Simulation summary

Compound; Case; Method; Remark; Bader charge of Si (ground state) [e]; Bader charge of Si (with the core hole, counting its charge) [e]
amorphous SiO2 surface with OH at an areal density of 4.1 nm⁻²; "surface Si atom (bonded to 3 O, and to F of the adsorbate; 3.6 Å below the adsorbate-free surface's top heavy atom) beside reacted WF6 (split into F5W (on O) and F (on Si)), areal coverage of 0.69 per square nanometer"; r2SCAN on r2SCAN+rVV10 geometries; "one small patch, and a learned potential made the glass; the surface is metastable, as it has a lower form; other products may be lower"; 3.24; 3.54
hydrogen-passivated Si(100)-2×1 surface with a single H on every dimer atom; "surface Si atom (bonded to 3 Si, and to Si of the adsorbate; 0.1 Å above the adsorbate-free surface's top heavy atom) beside the adsorbed product of the step Si-H* + SiMe3(NMe2) → Si-SiMe3* + HNMe2, areal coverage of 0.85 per square nanometer"; r2SCAN on r2SCAN+rVV10 geometries; the product may have lower forms; -0.10; -1.46